At the HSE06+D3 level, LiTlTe (No. 129) shows a formation energy of -0.7 eV/atom.